Calculated properties

crystal & symmetry & system & theory & remark & result \\
\hline
CuPt-ordered Ga$_{0.5}$Al$_{0.5}$As & - & +1.2% strain applied along the [0001] axis & PET-OMAD-S (machine-learned potential) & - & E$_{strained}$ − E$_{unstrained}$ 1.216 meV/atom; stress along the uniaxial loading direction (positive for tension) 1.407 GPa \\
Sr4MoFe3O12 & P4/mmm & +1.5% uniaxial strain along [100] & PET-OMat-S (machine-learned potential) & - & E$_{strained}$ − E$_{unstrained}$ 1.810 meV/atom; stress along the uniaxial loading direction (positive for tension) 3.062 GPa \\
trigonal Cd$_{2}$HgZnS$_{4}$ & P3m1 & uniaxial strain ∥ [11-20]: -3%, transverse dimensions constant & Stillinger-Weber (force field) & - & E$_{strained}$ − E$_{unstrained}$ 8.528 meV/atom; stress along the uniaxial loading direction (positive for tension) -3.889 GPa \\
ScInN2 & Pm & -3% uniaxial strain along [100] & PBEsol & - & E$_{strained}$ − E$_{unstrained}$ 11.14 meV/atom; stress along the uniaxial loading direction (positive for tension) -9.911 GPa \\
hexagonal TiMn$_{2}$ & P6$_{3}$/mmc & ε$_{biax}$ = -2% in the (0001) plane & PBEsol & doubtful & E$_{strained}$ − E$_{unstrained}$ 11.65 meV/atom \\
orthorhombic GaAlAsBi & Pmm2 & +1% strain applied along the [001] axis & PET-OMAD-S (machine-learned potential) & - & E$_{strained}$ − E$_{unstrained}$ 0.346 meV/atom; stress along the uniaxial loading direction (positive for tension) 0.412 GPa \\
rutile tin dioxide & - & +0.75% strain applied along the [100] axis & PBE & - & E$_{strained}$ − E$_{unstrained}$ 0.162 meV/atom; stress along the uniaxial loading direction (positive for tension) 0.590 GPa \\
cubic cuprous oxide (Cu$_{2}$O) & Pn-3m & -3% strain applied along the [111] axis & PET-MAD-S 1.6 (machine-learned potential) & - & E$_{strained}$ − E$_{unstrained}$ 0.689 meV/atom; stress along the uniaxial loading direction (positive for tension) -0.646 GPa \\
trigonal ordered GaTe$_{0.5}$Se$_{0.5}$ & P-3m1 & -2.4% strain applied along the [0001] axis & r2SCAN+D4 & - & E$_{strained}$ − E$_{unstrained}$ 1.459 meV/atom; stress along the uniaxial loading direction (positive for tension) -0.779 GPa \\
alpha-tin monoxide & - & ε$_{biax}$ = +0.8% in the (001) plane & revPBE+D3(BJ) & - & E$_{strained}$ − E$_{unstrained}$ 1.043 meV/atom; average in-plane stress (tensile positive) 1.238 GPa \\
ordered WS$_{1.5}$Se$_{0.5}$ & - & freestanding sheet, +1% equibiaxial in-plane strain & GFN1-xTB (tight binding) & - & E$_{strained}$ − E$_{unstrained}$ 2.485 meV/atom; average in-plane stress σ$_{2D}$ (+ tensile, − compressive) 1.297 N/m \\
rock-salt hafnium carbide & Fm-3m & biaxially strained by +1% in the (001) plane, cell otherwise fixed & SevenNet-0 (machine-learned potential) & - & E$_{strained}$ − E$_{unstrained}$ 4.933 meV/atom; average in-plane stress (tensile positive) 6.108 GPa \\
monoclinic HfZr$_{3}$S$_{2}$Se$_{6}$ & Pm & -3% strain applied along the [010] axis & PBE+D3(BJ) & - & E$_{strained}$ − E$_{unstrained}$ 7.994 meV/atom; stress along the uniaxial loading direction (positive for tension) -3.505 GPa \\
trigonal NbZr$_{2}$O$_{6}$ & P-3m1 & ε$_{biax}$ = +1.2% in the (0001) plane & r2SCAN & - & E$_{strained}$ − E$_{unstrained}$ 2.695 meV/atom; average in-plane stress (tensile positive) 3.325 GPa \\
NaInO2 & R-3m & +0.8% biaxial strain in the (0001) plane & revPBE+D3 & - & E$_{strained}$ − E$_{unstrained}$ 1.176 meV/atom; average in-plane stress (tensile positive) 1.767 GPa \\
SrHfMn2Ga10 & Pmmm & +2.4% biaxial strain in the (001) plane & MACE-MPA-0 (machine-learned potential) & - & E$_{strained}$ − E$_{unstrained}$ 8.500 meV/atom; average in-plane stress (tensile positive) 2.887 GPa \\
rhombohedral Zr$_{3}$NbC$_{4}$ & R-3m & +1.2% strain applied along the [1-100] axis & SevenNet-0 (machine-learned potential) & - & E$_{strained}$ − E$_{unstrained}$ 1.831 meV/atom; stress along the uniaxial loading direction (positive for tension) 3.903 GPa \\
monoclinic Fe$_{3}$Pt$_{6}$Ni$_{2}$Ag & C2/m & ε$_{biax}$ = +2.4% in the (010) plane & SevenNet-0 (machine-learned potential) & - & E$_{strained}$ − E$_{unstrained}$ 14.65 meV/atom; average in-plane stress (tensile positive) 6.973 GPa \\
trigonal SnGe$_{2}$Se$_{2}$Te & P3m1 & +0.75% strain applied along the [11-20] axis & PBE & - & E$_{strained}$ − E$_{unstrained}$ 0.250 meV/atom; stress along the uniaxial loading direction (positive for tension) 0.440 GPa \\
L11 PdPt & - & applied [11-20]–[0001] shear of +3% & SevenNet-l3i5 (machine-learned potential) & - & E$_{strained}$ − E$_{unstrained}$ 1.920 meV/atom; shear stress τ 1.321 GPa \\
orthorhombic CdHgZnSe$_{3}$ & Imm2 & -0.75% strain applied along the [100] axis & Stillinger-Weber (force field) & - & E$_{strained}$ − E$_{unstrained}$ 0.349 meV/atom; stress along the uniaxial loading direction (positive for tension) -0.572 GPa \\
trigonal Mo$_{2}$Ru$_{2}$CP$_{3}$ & P3m1 & biaxially strained by +2.25% in the (0001) plane, cell otherwise fixed & PET-MAD-S 1.6 (machine-learned potential) & - & E$_{strained}$ − E$_{unstrained}$ 17.99 meV/atom; average in-plane stress (tensile positive) 9.165 GPa \\
hexagonal Nb$_{3}$AlC$_{2}$ & P6$_{3}$/mmc & ε$_{biax}$ = -1% in the (0001) plane & CHGNet 0.3.0 (machine-learned potential) & - & E$_{strained}$ − E$_{unstrained}$ 1.291 meV/atom; average in-plane stress (tensile positive) -1.623 GPa \\
Zn3S2Se & P3m1 & -3% biaxial strain in the (0001) plane & PET-MAD-S 1.6 (machine-learned potential) & - & E$_{strained}$ − E$_{unstrained}$ 17.54 meV/atom; average in-plane stress (tensile positive) -4.713 GPa \\